Computed values

r2SCAN gives Ni segregated to the Rh(111)/Ru(0001) coherent interface (energetically most stable site, one solute per 0.75 nm², matched 1:1 in surface cells, 0° rotated, Ru at -0.6% and -0.6% strain) (remark: an idealized interface, with no sites tried inside the Ru) a shortest Ni-Rh distance from the solute of 2.67 angstrom, a Bader partial charge of the Ni impurity atom of 0.24 e, an on-site moment of the Ni solute by Hirshfeld population analysis of 0.78 μ_B and a Voronoi volume of the Ni solute of 13.5 Å³.